First-principles data

1. zinc-blende GaAs [F-43m], Sn on Ga's site next to Zn on Ga's site, charge 0, atom: As with 2 Ga at 2.44 Å, 1 Zn at 2.45 Å and 1 Sn at 2.58 Å, 2.5 Å from the defect: PBEsol ΔSCF on r²SCAN geometries (remark: such values missed their lab check; one k-point can split like atoms by about 0.3 eV) ΔBE(As 3d) vs. defect-free bulk -0.01 eV